Calculated properties

Calculations on an atomically thin sheet of CrGaSe$_{3}$ (#11) (2L) with r²SCAN+rVV10 yield a magnetization M of 0.60 μB per atom. With HISS, we obtain for a (11-20)-oriented CoAu$_{2}$AgIn surface (#156) (4.3 Å thick) a N(E) within ~0.2 eV of E$_{F}$ of 0.280 states/eV per atom, a spin polarisation of the electronic states near the Fermi level of -16.93 % and a maximum spin magnetic moment on a single atom of 1.959 μ_B. With r²SCAN+SOC, we obtain for a substitutional Nb impurity at the Ta site in Ti$_{2}$TaRu$_{4}$Al (#160) (sublattice concentration 1/4) a N(E) within ~0.4 eV of E$_{F}$ of 0.135 states/eV per atom. Calculations on Zr10Ga3Bi3 (P-62m) with optB88-vdW yield a N(E) within ~0.4 eV of E$_{F}$ of 0.667 states/eV per atom. With DFT (PBEsol), we obtain for a (100)-oriented LaMnRuP$_{2}$ surface (#119) (10.0 Å thick) a surface energy per unit area of 1.92 J/m2. With AM05, we obtain for Cu$_{4}$Ge$_{2}$Te$_{5}$Se (#1) (remark: doubtful: it includes the strain energy of another functional's geometry) a mixing energy relative to Cu$_{2}$GeSe$_{3}$ and Cu$_{2}$GeTe$_{3}$ in the Cmc21 structure of 4.183 meV per atom. With r²SCAN+rVV10, we obtain for Sn$_{2}$Sb$_{2}$Te$_{5}$ (#164) a theoretical widest band gap in the vicinity of the Fermi level of 0.360 eV and a theoretical energy gap between occupied and unoccupied states of 0.360 eV. Calculations on RbMn$_{2}$Cr$_{3}$S$_{8}$ (#8) with SevenNet-l3i5 (machine-learned potential) yield a Voigt–Reuss–Hill shear modulus of 24.67 GPa, a Young's modulus (Voigt–Reuss–Hill average) of 56.69 GPa, a highest Γ-point phonon frequency of the simulation cell of 330.8 1/cm, a mixing energy relative to RbCr$_{5}$S$_{8}$ and RbMn$_{5}$S$_{8}$ in the C2/m structure of 7.332 meV per atom, a Poisson's ratio (Voigt–Reuss–Hill average) of 0.149 and a longitudinal wave velocity of the polycrystalline aggregate of 3.963 km s⁻¹. Calculations on a (010)-oriented Sc$_{2}$In$_{2}$GaN$_{5}$ surface (#71) (6.8 Å thick) with BEEF-vdW yield a conduction band minimum below the vacuum level of 3.74 eV. Calculations on Be$_{8}$S$_{7}$O (#44) with DFT (PBEsol) yield a m$_{e}$* of 0.62 mₑ. Calculations on a neutral Ca vacancy (10-fold site) in SrCa3Rh (P-1) (30-atom cell, from the pure elements) with HSE06 hybrid DFT (remark: doubtful: it includes the strain energy of another functional's geometry) yield a ΔE$_{f}$ of 1.52 eV. With r2SCAN meta-GGA, we obtain for Ca2Pt3CuAs4 (C222) a cell parameter a of 6.068 Å, a cell parameter along the b axis of 6.092 Å and a unit-cell parameter c of 10.24 Å. Calculations on a neutral Zr interstitial in Zr4GaSi (I422) (24-atom cell, from the pure elements) with HSE06 hybrid DFT (remark: doubtful: it includes the strain energy of another functional's geometry) yield a ΔE$_{f}$ of 5.05 eV. With DFT (PBEsol), we obtain for Al$_{3}$GaNPAs$_{2}$ (#8) a Voigt–Reuss–Hill shear modulus of 50.38 GPa, a Young's modulus (Voigt–Reuss–Hill average) of 128.3 GPa, a mixing energy relative to Ga$_{4}$NPAs$_{2}$ and Al$_{4}$NPAs$_{2}$ in the I-42m structure of -0.751 meV per atom, a Poisson's ratio (Voigt–Reuss–Hill average) of 0.274, a Vickers hardness (empirical model) of 7.607 GPa and a longitudinal wave velocity of the polycrystalline aggregate of 6.451 km s⁻¹. Calculations on Na substituting for Ge (site 2 of 3) in IrGe4 (P3121) (1 in 24) with HISS yield a N(E) within ~0.4 eV of E$_{F}$ of 0.186 states/eV per atom. With PET-OMAD-S (machine-learned potential), we obtain for KCdIrCl$_{6}$ (#5) a V/N of 27.6 A^3/atom. Calculations on a (11-20)-oriented Pt$_{2}$NiCu$_{5}$ surface (#160) (5.3 Å thick) with optB88-vdW yield a theoretical band gap E$_{g}$ of 0.00 eV. With DFT (PBEsol), we obtain for Mg$_{5}$Se$_{4}$Te (#87) a theoretical band gap E$_{g}$ of 1.43 eV. Calculations on the (11-20) surface of ZnAlSbTe (R3m) (4.3 Å film) with HSE12 yield a conduction band minimum below the vacuum level of 3.12 eV. Calculations on Zr$_{2}$In$_{3}$ (#83) with PET-OMat-S (machine-learned potential) yield a V/N of 22.5 A^3/atom. With DFT (PBEsol), we obtain for a (010)-oriented Hf$_{6}$In$_{5}$Sb surface (#65) (19.8 Å thick) a surface energy per unit area of 1.41 J/m2. With BEEF-vdW, we obtain for a substitutional Cu impurity at the Ni site in V$_{7}$Ni (#229) (sublattice concentration 1/4) a substitutional energy of 0.83 eV. With r²SCAN+D3(BJ), we obtain for a substitutional Be impurity at the Sn site (site 2 of 2) in tin(IV) sulfide (SnS$_{2}$) (#166) (sublattice concentration 1/12) (remark: doubtful: a label or description may not fit the structure that was computed) a mean dopant–neighbour distance over the 6 closest atoms of 2.397 Å. Calculations on FePd3 (R-3m) with HSE06 hybrid DFT (remark: doubtful: the cells may be in different spin or electronic states, so their differences needn't come from the stated change) yield a N(E) within ~0.2 eV of E$_{F}$ of 0.462 states/eV per atom, a spin polarisation of the electronic states near the Fermi level of -55.24 % and a maximum spin magnetic moment on a single atom of 3.549 μ_B. When FePd3 (Cu3Au type, Pm-3m) is measured, the ordered moment is 2.73 μB (for Fe, 300 K, neutron diffraction and magnetization).